DFT (r2SCAN) predicts that AuAgPdMg (F-43m, #216) has a permittivity at 633 nm (ε1) of -8.3 and a permittivity at 633 nm (ε2) of 6.7.
DFT (r2SCAN) gives AlGa4In (C2/m, #12) a permittivity at 633 nm (ε1) of -44 and a permittivity at 633 nm (ε2) of 35.
DFT (r2SCAN) gives Sn2Ti6N (Fm-3m, #225) a permittivity at 633 nm (ε1) of 0.85 and a permittivity at 633 nm (ε2) of 21.
DFT (r2SCAN) predicts that MgZr4Zn (P4/mmm) has a permittivity at 633 nm (ε1) of -3.0 and a permittivity at 633 nm (ε2) of 24.
DFT (r2SCAN) gives SnNiMg4 (Immm, #71) a permittivity at 633 nm (ε1) of -11 and a permittivity at 633 nm (ε2) of 35.
DFT (r2SCAN) gives LaCuAl5 (P4/mmm) a permittivity at 633 nm (ε1) of 2.5 and a permittivity at 633 nm (ε2) of 30.
DFT (r2SCAN) predicts that Ti8Ga4C3N (P-3m1) has a permittivity at 633 nm (ε1) of 6.9 and a permittivity at 633 nm (ε2) of 22.
DFT (r2SCAN) predicts that Sn2Au15La2 (R-3m, #166) has a permittivity at 633 nm (ε1) of -6.2 and a permittivity at 633 nm (ε2) of 14.
DFT (r2SCAN) predicts that Zr3Au4 (I4/mmm) has a permittivity at 633 nm (ε1) of 11 and a permittivity at 633 nm (ε2) of 21.
DFT (r2SCAN) gives Cu2Ag5Zn4 (C2/m) a permittivity at 633 nm (ε1) of -19 and a permittivity at 633 nm (ε2) of 8.5.
DFT (r2SCAN) gives Co7Fe (Fmmm, #69) a permittivity at 633 nm (ε1) of -9.7 and a permittivity at 633 nm (ε2) of 23.
DFT (r2SCAN) predicts that Ca4ZnAl3 (Pmm2) has a permittivity at 633 nm (ε1) of -8.4 and a permittivity at 633 nm (ε2) of 12.